Computed values

Calculations on monoclinic HfZr4Rh in C2/m, no. 12 with r²SCAN yield an average Bader charge of Hf of 0.54 e, an average Bader charge of Zr of 0.45 e and an average Bader charge of Rh of -2.36 e.